Calculated properties

Q: What does hybrid DFT (HSE06) give for the complex formed by Ge at a substitutional site and N at a substitutional site in elemental silicon (charge 0, spin 1/2, about C3v symmetry, nucleus: Si with 4 Si at 2.35 to 2.36 Å, 7.6 Å from the atom with the most spin, mean of 3 alike) (remark: sensitive to the k-mesh)?
A: The N↑ − N↓ in the atom's Voronoi cell is 0.007 electrons, the s-orbital spin population in the atom's PAW sphere is 0.001 electrons and the site-projected net spin of p character (PAW sphere) is 0.002 electrons.